Calculated properties

Calculations on Eu3Al2Ge4 (C2/m) with DFT-r2SCAN yield a ⟨q_Bader⟩(Eu) of 1.25 e, a ⟨q_Bader⟩(Al) of 1.50 e and a ⟨q_Bader⟩(Ge) of -1.69 e. Calculations on V3Tl2LiF12 (R-3m, No. 166) with r2SCAN+U yield a ⟨q_Bader⟩(Li) of 0.93 e, a ⟨q_Bader⟩(Tl) of 0.91 e, a ⟨q_Bader⟩(V) of 2.13 e and a ⟨q_Bader⟩(F) of -0.76 e. With DFT-r2SCAN, we obtain for PtSe (P42/mmc) a ⟨q_Bader⟩(Pt) of 0.07 e and a ⟨q_Bader⟩(Se) of -0.07 e. Calculations on NiFeZr6 (Amm2, No. 38) with DFT-r2SCAN yield a ⟨q_Bader⟩(Zr) of 0.63 e, a ⟨q_Bader⟩(Fe) of -1.86 e and a ⟨q_Bader⟩(Ni) of -1.91 e. With r2SCAN+rVV10, we obtain for YLa3K4Te8 (R-3m, No. 166) a ⟨q_Bader⟩(K) of 0.80 e, a ⟨q_Bader⟩(La) of 1.76 e, a ⟨q_Bader⟩(Y) of 1.90 e and a ⟨q_Bader⟩(Te) of -1.29 e. Calculations on dehydrated dioptase (copper(II) metasilicate) with DFT-r2SCAN yield a ⟨q_Bader⟩(Cu) of 1.22 e, a ⟨q_Bader⟩(Si) of 3.33 e and a ⟨q_Bader⟩(O) of -1.52 e. With DFT-r2SCAN, we obtain for Ag3OF2 (C2/m, No. 12) a ⟨q_Bader⟩(Ag) of 0.81 e, a ⟨q_Bader⟩(O) of -0.95 e and a ⟨q_Bader⟩(F) of -0.74 e. Calculations on Hf3Sr2O8 (C2/m, No. 12) with DFT-r2SCAN yield a ⟨q_Bader⟩(Sr) of 1.65 e, a ⟨q_Bader⟩(Hf) of 2.66 e and a ⟨q_Bader⟩(O) of -1.41 e. With r2SCAN+rVV10, we obtain for RbK3Pt2As2 (Pm) a ⟨q_Bader⟩(Rb) of 0.71 e, a ⟨q_Bader⟩(K) of 0.75 e, a ⟨q_Bader⟩(Pt) of -0.67 e and a ⟨q_Bader⟩(As) of -0.81 e. With DFT-r2SCAN, we obtain for BiAu5Ca6 (Cmmm, No. 65) a ⟨q_Bader⟩(Ca) of 1.39 e, a ⟨q_Bader⟩(Au) of -1.38 e and a ⟨q_Bader⟩(Bi) of -1.46 e. Calculations on Pt3Y8PTe4 (R-3m, No. 166) with r2SCAN+rVV10 yield a ⟨q_Bader⟩(Y) of 1.77 e, a ⟨q_Bader⟩(Pt) of -2.20 e, a ⟨q_Bader⟩(P) of -1.98 e and a ⟨q_Bader⟩(Te) of -1.39 e. With DFT-r2SCAN, we obtain for Fe4Mn (Fmmm, No. 69) a ⟨q_Bader⟩(Mn) of 0.13 e and a ⟨q_Bader⟩(Fe) of -0.03 e. With DFT-r2SCAN, we obtain for lead(II) pyrophosphate (Pb2P2O7) (P-1, No. 2) a ⟨q_Bader⟩(Pb) of 1.55 e, a ⟨q_Bader⟩(P) of 3.85 e and a ⟨q_Bader⟩(O) of -1.54 e. Calculations on BaTe4O9 (C2/c, No. 15) with DFT-r2SCAN yield a ⟨q_Bader⟩(Ba) of 1.69 e, a ⟨q_Bader⟩(Te) of 2.38 e and a ⟨q_Bader⟩(O) of -1.24 e. Calculations on RaAs3 (C2/m, No. 12) with r2SCAN+rVV10 yield a ⟨q_Bader⟩(Ra) of 1.38 e and a ⟨q_Bader⟩(As) of -0.46 e. With DFT-r2SCAN, we obtain for Y5Co2Te (I4/mcm) a ⟨q_Bader⟩(Y) of 1.25 e, a ⟨q_Bader⟩(Co) of -2.24 e and a ⟨q_Bader⟩(Te) of -1.77 e. With DFT-r2SCAN, we obtain for RuGd3 (Pnma, No. 62) a ⟨q_Bader⟩(Gd) of 0.80 e and a ⟨q_Bader⟩(Ru) of -2.39 e. With r2SCAN+rVV10, we obtain for C19H16BrNO (P2_1, No. 4) a ⟨q_Bader⟩(C) of 0.07 e, a ⟨q_Bader⟩(H) of 0.09 e, a ⟨q_Bader⟩(O) of -1.22 e, a ⟨q_Bader⟩(N) of -1.35 e and a ⟨q_Bader⟩(Br) of -0.09 e. Calculations on C5H7CdCl2N3O3 (P-1, No. 2) with r2SCAN+rVV10 yield a ⟨q_Bader⟩(Cd) of 1.26 e, a ⟨q_Bader⟩(C) of 0.94 e, a ⟨q_Bader⟩(O) of -1.26 e, a ⟨q_Bader⟩(N) of -1.33 e, a ⟨q_Bader⟩(H) of 0.45 e and a ⟨q_Bader⟩(Cl) of -0.67 e. Calculations on AlIrVHf (F-43m, No. 216) with DFT-r2SCAN yield a ⟨q_Bader⟩(Hf) of 1.45 e, a ⟨q_Bader⟩(V) of 0.50 e, a ⟨q_Bader⟩(Ir) of -3.37 e and a ⟨q_Bader⟩(Al) of 1.41 e. With DFT-r2SCAN, we obtain for TiMo2Sn (Ama2) a ⟨q_Bader⟩(Ti) of 1.18 e, a ⟨q_Bader⟩(Mo) of -0.24 e and a ⟨q_Bader⟩(Sn) of -0.71 e. Calculations on Ge2Br3F (C2/m, No. 12) with r2SCAN+rVV10 yield a ⟨q_Bader⟩(Ge) of 1.14 e, a ⟨q_Bader⟩(Br) of -0.51 e and a ⟨q_Bader⟩(F) of -0.77 e. With DFT-r2SCAN, we obtain for Ca5(BO3)3F (Cm) a ⟨q_Bader⟩(Ca) of 1.63 e, a ⟨q_Bader⟩(B) of 2.40 e, a ⟨q_Bader⟩(O) of -1.61 e and a ⟨q_Bader⟩(F) of -0.87 e. Calculations on Ti2CBi (R-3m) with DFT-r2SCAN yield a ⟨q_Bader⟩(Ti) of 1.47 e, a ⟨q_Bader⟩(C) of -2.18 e and a ⟨q_Bader⟩(Bi) of -0.75 e. Calculations on HfF4 (P42/m) with DFT-r2SCAN yield a ⟨q_Bader⟩(Hf) of 2.97 e and a ⟨q_Bader⟩(F) of -0.74 e. Calculations on barium manganese tetrafluoride (BaMnF4) (I4/mcm, No. 140) with r2SCAN+U yield a ⟨q_Bader⟩(Ba) of 1.73 e, a ⟨q_Bader⟩(Mn) of 1.64 e and a ⟨q_Bader⟩(F) of -0.84 e. With DFT-r2SCAN, we obtain for Ni3Sc2Ge (P6_3/mmc, No. 194) a ⟨q_Bader⟩(Sc) of 1.51 e, a ⟨q_Bader⟩(Ni) of -0.77 e and a ⟨q_Bader⟩(Ge) of -0.73 e. With r2SCAN+rVV10, we obtain for FrAs4O6Br (P6/mmm, No. 191) a ⟨q_Bader⟩(Fr) of 0.93 e, a ⟨q_Bader⟩(As) of 1.76 e, a ⟨q_Bader⟩(O) of -1.21 e and a ⟨q_Bader⟩(Br) of -0.70 e. With r2SCAN+rVV10, we obtain for C10H9Cl2NO3 (P-1, No. 2) a ⟨q_Bader⟩(C) of 0.15 e, a ⟨q_Bader⟩(H) of 0.07 e, a ⟨q_Bader⟩(O) of -0.71 e, a ⟨q_Bader⟩(N) of 0.34 e and a ⟨q_Bader⟩(Cl) of -0.17 e. With DFT-r2SCAN, we obtain for NbZr2ScO (P4/mmm, No. 123) a ⟨q_Bader⟩(Sc) of 1.36 e, a ⟨q_Bader⟩(Zr) of 0.83 e, a ⟨q_Bader⟩(Nb) of -1.49 e and a ⟨q_Bader⟩(O) of -1.54 e. Calculations on Zr3Ba8Sb4O24 (I4/mmm, No. 139) with DFT-r2SCAN yield a ⟨q_Bader⟩(Ba) of 1.59 e, a ⟨q_Bader⟩(Zr) of 2.65 e, a ⟨q_Bader⟩(Sb) of 3.01 e and a ⟨q_Bader⟩(O) of -1.36 e. Calculations on C8H14N2O5 (Cc, No. 9) with r2SCAN+rVV10 yield a ⟨q_Bader⟩(C) of 0.75 e, a ⟨q_Bader⟩(H) of 0.20 e, a ⟨q_Bader⟩(O) of -1.25 e and a ⟨q_Bader⟩(N) of -1.29 e.